First-principles data

Q: What does r2SCAN with HSE06 band edges give for a substitutional Br impurity at the N site in Al₃YN₄ (space group Cm) (an ordered alloy, on the 2a site with 4 Al neighbours at a mean 2.02 Å, in the growth that favours it most, with chemical potentials relative to the elements of -2.6 eV for Br and -2.89 eV for N) (remark: a lower state may be missing; the host itself is unstable; the chemical potentials are unsure; not converged with the cell's size; not checked against measurements)?
A: The formation energy E_f of the defect with charge +2 for a Fermi level at the top of the valence band is -3.77 eV and the energy of defect formation with the Fermi level at the gap centre is -0.06 eV.

Q: What does ωB97M-V/SMD//B3LYP-D4 give for Si–O bond cleavage in Si(OSiH₃)₂F-OSiH₃ (a cluster model of SiO₂) by F⁻ in aqueous solution (3 further explicit waters, etchant at 1 mol/L, associative path) (remark: this method missed its lab check; no saddle was found, so a constrained structure stands in for it)?
A: The Eel(TS2, Si–O cleavage) − Eel(separated reactants) is -5.9 kJ mol⁻¹.

Task: estimate the HSE06-D3(BJ)//r2SCAN+rVV10 result for the reaction YI* + F* + HI(g) → YI2* + HF(g) at a top Y atom (originally bonded to 8 F) on (010)-oriented YF₃ surface (1.66 nm² cell) (remark: not checked against measurements).
Answer: ligand-uptake reaction energy -0.06 eV

Q: What does r2SCAN molecular dynamics give for the recoil ejection of MgCl from the surface of MgO(100) with each replaced O exchanged for 2 Cl, 0.7 per nm², starting from the bare surface (kick along the outward normal to the group MgCl as a whole with ligands that it shared with its neighbours, which has 4 Mg-O and 3 Cl-Mg bonds to the surface and whose Mg lies 2.45 Å below the highest atom, 1.41 nm² cell at 0 K, one trajectory after a recoil of 15.18 eV)?
A: The largest substrate-atom displacement u_max at the instant the emitted MgCl gets clear is 0.79 Å.

Q: What does HSE06 give for a substitutional Pt impurity at the Ti site in rutile titanium(IV) oxide (charge +1, spin 1/2, about C1 symmetry, nucleus: Ti with 6 O at 1.82 to 2.12 Å, 2.12 Å from the atom with the most spin) (remark: hardly checked against measurements for such a metal)?
A: The principal titanium-47 hyperfine parameter closest to zero is 1.67 MHz, the ⁴⁷Ti principal hyperfine coupling constant (intermediate in magnitude) is 2.09 MHz, the principal value of A(⁴⁷Ti) with the largest magnitude is 2.23 MHz and the core correction A1c to the isotropic ⁴⁷Ti HFCC is -0.58 MHz.

Task: estimate the r2SCAN+rVV10 result for the band of the skeletal bend at N bonded to two C and two Ir (mixed with the skeletal bend at Ir bonded to 9 Ir and N; the 3rd highest in wavenumber of 3 such; one mode per cell) at the reacting site before the step NMe2* + H* → HNMe2 (earlier: HNMe2 dissociates at a bond to H) on Ir(111) (clean) (1.0 nm² cell) (remark: not checked against measurements).
Answer: IR band intensity per simulation cell (electric field along the surface normal) 0.0 km/mol

Task: estimate the r2SCAN+rVV10 result for a Mo interstitial in 2H-tungsten(IV) selenide (space group P6₃/mmc) (remark: this charge state isn't settled).
Answer: nearest-neighbour distance dNN of Mo (neighbour: Se), charge +3 2.56 Å, nearest-neighbour distance dNN of Mo (neighbour: Se), charge +2 2.58 Å, nearest-neighbour distance dNN of Mo (neighbour: Se), charge +1 2.56 Å, nearest-neighbour distance dNN of Mo (neighbour: Se), charge 0 2.39 Å and nearest-neighbour distance dNN of Mo (neighbour: Se), charge -1 2.37 Å

Q: What does optB86b-vdW on r2SCAN geometries give for Os dissolved in hafnium(IV) carbide (space group Fm3̄m) (rich limits set by the pure elements or spontaneous vacancies, ignoring other compounds) (remark: not checked against measurements)?
A: The activation energy for interstitial diffusion at equilibrium under Hf-rich conditions, referenced to the most stable site is 6.87 eV and the activation energy for interstitial diffusion at equilibrium under C-rich conditions, referenced to the most stable site is 8.29 eV.

Q: What does HSE06 give for O-vacancy defect in a-In-Ga-Sn-O of metal composition In:Ga:Sn = 1:1:1 (atomic) (remark: a learned potential made the glass; probably too shallow; leaves out levels buried in the valence band; some of its traps are shallow in r2SCAN, and may ionise in a larger cell)?
A: The site-to-site standard deviation of the filled Kohn-Sham defect level, q = 0 is 0.36 eV.

Q: What does r2SCAN+rVV10 give for a vacuum-separated HfO₂ (001) slab containing 6 cation layers and constructed from the monoclinic structure (space group P21/c) (2×1 cell, bare, doped with 1 Mg for Hf and 1 O vacancy per 53 Å² cell, dopants in the outermost cation layer) (remark: not checked against measurements)?
A: The average effective coordination number (ECN) of magnesium atoms is 3.9, the average Mg bond length is 2.042 Å, the average q_Bader(Mg) is 1.69 e, the d_min(Mg–V_O) is 3.11 Å and the avg. bond-vector change (far from dopants) is 0.01 Å.

Task: estimate the r2SCAN+rVV10 result for the reaction O-GaCl2* + H2O → O-GaCl(OH)* + HCl (co-reactant's ligand exchange; following O-H* + GaCl3 → O-GaCl2* + HCl; the grafted Ga is bonded to one O and one OH of the surface) on α-cristobalite SiO₂(101) with a single-silanol density of 4.9 nm⁻² (1.63 nm² cell) (remark: this method missed its lab check on barriers; a higher saddle may lie on the way).
Answer: activation energy from the adsorbed state 1.34 eV, ΔE‡ relative to separated reactants 0.37 eV, E(TS) − E(adsorbed products) 0.14 eV and overall barrier height including desorption, max(Ej − Ei) over all states i and later states j 1.44 eV

Task: estimate the DD-PBE0 on HSE06 geometries result for the complex formed by a substitutional N impurity at the O site and a substitutional Ti impurity at the Hf site in polar orthorhombic hafnium dioxide (space group Pca2₁) (charge 0, spin 1/2, on the O site with 3 Hf at a mean 2.10 Å, about C1 symmetry, nucleus: Ti with 1 N at 1.94 Å and 6 O at 2.03 to 2.28 Å, part of the defect, 1.94 Å from the atom with the most spin) (remark: not checked against measurements; this charge is never the stable one; the electron may be partly the host's own; the sign means little, as η is near 1).
Answer: ⁴⁷Ti quadrupolar coupling constant 31.2 MHz

Task: estimate the r2SCAN + T-matrix and Boltzmann transport result for a substitutional Co impurity at the Zn site in wurtzite zinc monoxide (charge +1, 4 unpaired electrons, no free-carrier scattering, 1e20 defects/cm³, averaged over directions) (remark: this method missed its lab check on dopants that give free carriers; the defect's scattering is probably a little low; leaves out scattering by the defect's spin or reorientation; the change in the bonds probably reaches beyond the atoms calculated).
Answer: 200 K lattice thermal conductivity 71.8 W m-1 K-1, 400 K lattice thermal conductivity 30.9 W m-1 K-1 and 600 K lattice thermal conductivity 18.9 W m-1 K-1

Q: What does PBEsol give for the band of the Al-O stretch of O bonded to three Al and Hf (mixed with the Hf-O stretch of O bonded to Al and Hf; symmetric Hf-O stretch of O bonded to three Al and Hf; one mode per cell) at the reacting site after the step HfCl3* → HfCl2* + Cl* (earlier: HfCl4 dissociates at its bond to Cl) on adsorbate-free (0001) surface of the α polymorph of Al₂O₃ (1.4 nm² cell) (remark: such values missed their lab check in r2SCAN+rVV10; other bonds also changed, which the equation doesn't show; the product may have lower forms)?
A: The harmonic wavenumber is 737 cm^-1.

Task: estimate the LAK on r2SCAN geometries result for an In atom (bonded to 6 O; 3.03 Å from the defect) at interstitial H (charge -1; as H on metal; nearest metals Ga at 1.7 Å, In at 2.2 Å, Ga at 2.8 Å, Zn at 2.9 Å and In at 3.0 Å) in In-Ga-Zn oxide (amorphous, 2:3:1 metal atomic ratio) (remark: such values missed their lab check, which had only other elements; a learned potential made the glass; usually not the lowest form at this charge; includes a lasting rearrangement of the glass).
Answer: quadrupole coupling constant C_Q of ¹¹⁵In 304 MHz

Q: What does r2SCAN+rVV10 give for initially bare Si0.5Ge0.5(100), with buckled dimers (p(2×2)), after adsorbing 9.8 H per nm² (1.23 nm² cell) (remark: a rebuilt layer, which a real surface needn't reach; from a provisional projection; one random arrangement of the alloy)?
A: The mean ICOHP of the intact back bonds to Ge, Si before the modification (surface Ge bonded to 1 H of the added atoms) is -4.65 eV and the mean ICOHP of the intact back bonds to Ge, Si after the modification (surface Ge bonded to 1 H of the added atoms) is -5.28 eV.

Q: What does rev-vdW-DF2//r2SCAN+rVV10 give for the reaction O-Zr(C5H5)(NMe2)2* + H2O → O-Zr(C5H5)(NMe2)(OH)* + HNMe2 (co-reactant's ligand exchange; following O-H* + ZrCp(NMe2)3 → O-Zr(C5H5)(NMe2)2* + HNMe2; the grafted Zr is bonded to one O and one OH of the surface) on hexagonal La₂O₃(0001) hydroxylated to 10.0 OH/nm² (1.20 nm² cell) (remark: r2SCAN+rVV10 missed its lab check on barriers; the barrier may be largely the molecule's release from another site)?
A: The activation energy from the adsorbed state is 0.44 eV, the apparent activation energy (TS relative to the separated reactants) is -0.34 eV and the reverse activation barrier measured from the adsorbed final state is 0.59 eV.

Task: estimate the rev-vdW-DF2 on r2SCAN+rVV10 geometries result for the reaction Si-N + HCl → Si-Cl + H-N of one molecule with one Si-N bond in amorphous Si4O5N2 (at one 1.71 Å bond picked as typical, with the attacked Si bonded to 1 O and 3 N, and the leaving N to 3 Si at angles of 113° and 119° to the bond) (remark: not checked against measurements; a learned potential made the glass).
Answer: ΔE(free molecule + empty glass → pre-reaction complex) 0.17 eV

Q: What does G0W0@ωB97X-D3(BJ)//ωB97X-D3(BJ) give for gaseous Cu(acac)(NCMe) (name: (acetonitrile)(acetylacetonato)copper) (remark: not checked against measurements)?
A: The binding energy of occupied level 7, counted from the highest, with levels of like energy grouped is 11.5 eV, the binding energy of occupied level 8, counted from the highest, with levels of like energy grouped is 12.2 eV, the binding energy of occupied level 9, counted from the highest, with levels of like energy grouped is 12.9 eV, the binding energy of occupied level 10, counted from the highest, with levels of like energy grouped is 13.0 eV, the binding energy of occupied level 11, counted from the highest, with levels of like energy grouped is 13.6 eV and the binding energy of occupied level 12, counted from the highest, with levels of like energy grouped is 13.6 eV.

Q: What does optB88-vdW//rev-vdW-DF2 give for a TaCl₅ adsorbate on Si-terminated TaSi₂(101̄2) bearing 17.7 Ta atoms nm⁻² (1.53 nm² cell) (remark: the same calculation in rev-vdW-DF2 missed its lab check on clean surfaces; the surface itself rearranges; an adsorbed state may be short-lived; it may split as it lands; the layer has a lower arrangement that the search missed)?
A: The chemisorption or physisorption energy (negative if bound) is -6.21 eV and the shift in adsorption energy vs. the clean surface (positive if weaker) is -4.55 eV.

Q: What does r2SCAN give for an isolated 1.24 nm thick (111) slab of titanium disilicide (space group Fddd) (with a the shortest axis and c the longest, 20 atomic layers, both faces Si-terminated and cut 0.28 Å above the next Si layer, with 4.4 O atoms/nm² adsorbed in an ordered layer on the top face) (remark: partly reconstructed from the ideal cut)?
A: The O height above the topmost atom of the film is 1.06 Å and the shortest O–Si adsorbate–substrate distance is 1.68 Å.

Task: estimate the B2GP-PLYP-D3(BJ)//ωB97X-D3(BJ) result for the gas-phase dissociative ionization e⁻ + MnCp(CO)(NCMe) → Mn(CO)(NCMe) + Cp⁺ + 2 e⁻ (NCMe: acetonitrile) (remark: not checked against measurements; a ground state's spin is unsure; spin-contaminated).
Answer: thermodynamic energy threshold E_thr at 0 K 11.49 eV

Task: estimate the r2SCAN with semicore states result for an In atom (bonded to 6 O at 2.10 to 2.29 Å) in amorphous indium-gallium oxide (2:1 In:Ga) (defect-free, quenched sample 8) (remark: such values missed their lab check, which had only other elements; a learned potential made the glass).
Answer: quadrupole coupling constant C_Q of ¹¹⁵In 187 MHz

Q: What does r2SCAN give for Cd-doped layered hexagonal ZnO (8.33% of cation sites, layers held flat) (clamped to the wurtzite phase's (0001) plane at -3% biaxial strain, one quasi-random Zn44Cd4O48 cell) (remark: not checked against measurements)?
A: The cell length a is 3.169 Å and the cell length c is 5.723 Å.